DFT results

With r²SCAN, we obtain for orthorhombic BaTh2S4 (space group No. 63) a net magnetic moment μ of 0.00 μB/atom.

With GGA-PBEsol, we obtain for rhombohedral Al5GeP4 (space group No. 160) a net magnetic moment μ of 0.00 μB/atom.